Calculated properties

Formula  Symmetry  Functional  Remark  Result
NbPd14In  P4/mmm  r²SCAN  -  zz component of the Nb electric-field-gradient tensor in its principal axis system -3.02 ×10²¹ V/m²; η of the EFG at Nb 0.00; magnitude of e²qQ/h at the Nb site 23.4 MHz; maximum niobium nuclear quadrupole resonance (NQR) frequency 3.90 MHz; zz component of the In electric-field-gradient tensor in its principal axis system -0.90 ×10²¹ V/m²; η of the EFG at In 0.00
Li3Sm3ZrSe8  R-3m  r2SCAN+rVV10  4f levels left out  energy above the ground-state hull 16 meV per atom; density 5.37 g/cm^3